compound; space group; system; method; average Si–O bond length over 3 bonds to the defect Si [Å]; net μ_spin [μ_B]
HfO2; Pca21; Si on Hf's site next to Ti on Hf's site, charge 0, C1 symmetry; r2SCAN meta-GGA; 1.740; 0